DFT results

At the LAK on r2SCAN geometries level, a Ga atom (bonded to 4 O; 3.78 Å from the defect) at an O vacancy (charge +2; the missing O was bonded to 1 In, 1 Ga and 1 Zn; nearest metals Zn at 2.0 Å, In at 2.3 Å, Ga at 2.5 Å, Zn at 3.1 Å and In at 3.3 Å) in amorphous InGaZnO₄ cooled from the melt at 270 K/ps (remark: such values missed their lab check; a learned potential made the glass; the sign means little, as η is near 1) shows a quadrupole coupling C_Q of ⁷¹Ga of -8.3 MHz.